Calculated properties

Formula & System & Functional & Remark & Average tilt of the tails away from the perpendicular to the surface [°] \\
\hline
bare β-Ga$_2$O$_3$(010) & ordered monolayer of the carboxylic acid C7H6O2 (R-COOH → RCOO* + H*, R = phenyl, H* on a surface anion), Γ = 4.37 molecules nm⁻², 3/cell & rev-vdW-DF2 & this kind of calculation missed its lab check; such tilts were far too large & 23.3 \\
clean Co(0001) & ordered monolayer of the carboxylic acid C7HF5O2 (R-COOH → RCOO* + ½ H2, R = pentafluorophenyl), Γ = 3.81 molecules nm⁻², 2/cell & rev-vdW-DF2 & this kind of calculation missed its lab check; such tilts were far too large & 2.5 \\
clean Pt(111) & ordered monolayer of the thiol C11H24OS (R-SH → RS* + ½ H2, R = 11-hydroxyundecyl), Γ = 4.28 molecules nm⁻², 2/cell & rev-vdW-DF2 & this kind of calculation missed its lab check; such tilts were far too large & 40.5 \\
clean TiN(100) & ordered monolayer of the thiol C11H22S (R-SH → RS* + ½ H2, R = undec-10-enyl), Γ = 4.48 molecules nm⁻², 2/cell & rev-vdW-DF2 & this kind of calculation missed its lab check; such tilts were far too large & 35.5 \\
H-capped Si(111) (every first-layer Si bearing a single H) & ordered monolayer of the alkene C8H7F9 (Si-H* + R-CH=CH2 → Si-CH2CH2R*, R = 1H,1H,2H,2H-perfluorohexyl), Γ = 2.23 molecules nm⁻², 2/cell & rev-vdW-DF2 & this kind of calculation missed its lab check; such tilts were far too large & 64 \\
hydroxylated rutile SnO2(110), with 4.7 terminal OH and 4.7 bridging OH per nm² & ordered monolayer of the silanetriol C6H8O3Si (O-H* + R-Si(OH)3 → O-Si(OH)2R* + H2O, R = phenyl), Γ = 3.11 molecules nm⁻², 2/cell & rev-vdW-DF2 & this kind of calculation missed its lab check; sensitive to the slab's thickness; such tilts were far too large; the silanes aren't cross-linked; includes a rearrangement of the surface & 43 \\